Within r²SCAN+rVV10, an unsupported ZnO(100) film (NaCl structure, Fm-3m, 8 cation layers) (2×2 cell, with 4 H2O taken up on each face per 36 Å² cell) (remark: not checked against measurements) is found to have a mean cation–H2O bond distance for 1-fold coordinated H2O at the surface of 2.09 Å and a mean Bader charge q_B of surface H2O ligands bound to 1 metal centre of 0.00 e.